Computed values

RPBE gives C transport along the symmetric Σ13 (431)[-111] tilt grain boundary in bcc Mo (remark: the same calculation in r2SCAN missed its lab check) a segregation energy, E_seg, with respect to the most stable bulk site in Mo (negative for attraction) of -1.58 eV.